{"compound": "bcc tungsten (110) junction containing 15.8 oxygen atoms per square nanometre at the interface", "system": "stack order bottom → top, close-packed rows ∥", "method": "r2SCAN", "remark": "this method missed its lab check; an idealized interface", "work of separation (at the weakest cut) [J/m²]": 1.22}
{"compound": "Σ = 33 (225) symmetric tilt boundary about the [1-10] axis in fcc Rh", "method": "RPBE", "remark": "not checked against measurements; a lower structure may exist; the work of separation may be too high; may not be converged", "work of separation [J/m²]": 3.42}
{"compound": "Σ83 (735)[11-2] symmetric tilt grain boundary in bcc Mo", "method": "PBEsol", "remark": "not checked against measurements; the work of separation may be too high; may not be converged", "work of separation [J/m²]": 4.73}
{"compound": "fcc Cu(111)/Si/fcc Cu(111) junction with 12 Si atoms per nm²", "system": "bottom-up stacking order, aligned close-packed rows, the two electrodes twinned with respect to each other", "method": "PBEsol", "remark": "the same calculation in r2SCAN missed its lab check; an idealized interface; the parted faces rebuild; a lower structure may exist", "work of separation (at the weakest cut) [J/m²]": 2.53}